Computed values

Task: estimate the r2SCAN+rVV10 result for Ruddlesden–Popper Ba3Zr2O7.
Answer: crystal elongation from the Wulff construction 1, flatness of the Wulff polyhedron 1.532, surface area fraction of the dominant form on the equilibrium crystal shape 43 %, area-weighted mean surface energy from the Wulff construction 1.03 J/m2, energy of formation for a particle 5 nanometres in size -3.397 eV atom⁻¹ and ECS sphericity 0.85

Task: estimate the DFT (r2SCAN) result for Li4CoH5 [I4/m, #87].
Answer: crystal elongation from the Wulff construction 1, flatness of the Wulff polyhedron 1, area-weighted mean surface energy from the Wulff construction 0.58 J/m2 and energy of formation for a particle 5 nanometres in size -0.346 eV atom⁻¹

Q: What does DFT (r2SCAN) give for FeCo3B4 [Pm, #6]?
A: The crystal elongation from the Wulff construction is 1.086, the flatness of the Wulff polyhedron is 1.11, the surface area fraction of the dominant form on the equilibrium crystal shape is 34 %, the area-weighted mean surface energy from the Wulff construction is 2.51 J/m2, the energy of formation for a particle 5 nanometres in size is -0.099 eV atom⁻¹ and the ECS sphericity is 0.92.

Task: estimate the r2SCAN+rVV10 result for Bi3SbSe3 [P2_1/m, #11].
Answer: crystal elongation from the Wulff construction 1.33, flatness of the Wulff polyhedron 1.43, surface area fraction of the dominant form on the equilibrium crystal shape 35 %, area-weighted mean surface energy from the Wulff construction 0.30 J/m2, energy of formation for a particle 5 nanometres in size -0.155 eV atom⁻¹ and ECS sphericity 0.87

Q: What does r2SCAN+rVV10 give for HgZnSn2Sb4 [I-4, #82]?
A: The crystal elongation from the Wulff construction is 1.14, the flatness of the Wulff polyhedron is 1, the area-weighted mean surface energy from the Wulff construction is 0.569 J/m2, the energy of formation for a particle 5 nanometres in size is 0.124 eV atom⁻¹ and the ECS sphericity is 0.97.

Q: What does DFT (r2SCAN) give for CrB-type VB [Cmcm]?
A: The crystal elongation from the Wulff construction is 1.05, the flatness of the Wulff polyhedron is 1.03, the surface area fraction of the dominant form on the equilibrium crystal shape is 53 %, the area-weighted mean surface energy from the Wulff construction is 3.77 J/m2, the energy of formation for a particle 5 nanometres in size is -0.647 eV atom⁻¹ and the ECS sphericity is 0.93.

Q: What does DFT (r2SCAN) give for MoMn2B4 [Immm, #71]?
A: The crystal elongation from the Wulff construction is 1.08, the flatness of the Wulff polyhedron is 1.037, the surface area fraction of the dominant form on the equilibrium crystal shape is 65 %, the area-weighted mean surface energy from the Wulff construction is 2.08 J/m2, the energy of formation for a particle 5 nanometres in size is -0.301 eV atom⁻¹ and the ECS sphericity is 0.91.

Task: estimate the DFT (r2SCAN) result for CaLaPt2 [Amm2, #38].
Answer: crystal elongation from the Wulff construction 1.07, flatness of the Wulff polyhedron 1.05, surface area fraction of the dominant form on the equilibrium crystal shape 62 %, area-weighted mean surface energy from the Wulff construction 0.827 J/m2, energy of formation for a particle 5 nanometres in size -0.980 eV atom⁻¹ and ECS sphericity 0.88